Within r2SCAN molecular dynamics, the recoil ejection of H from the surface of Si0.5Ge0.5(100)-(2×1), with one H on each dimer atom, then modified (added HCl: 3.3 per nm²) (kick along the outward normal to the H atom, which has 1 H-Ge bond to the surface and lies 2.10 Å below the highest atom, 1.22 nm² cell at 0 K, one trajectory after a recoil of 3.337 eV) is found to have a ΔE_pot at 2.26 fs of 1.03 eV, a ΔE_pot at 5.26 fs of 2.31 eV, a ΔE_pot at 9.77 fs of 2.83 eV, a ΔE_pot at 16.15 fs of 3.05 eV and a ΔE_pot at 24.37 fs of 3.13 eV.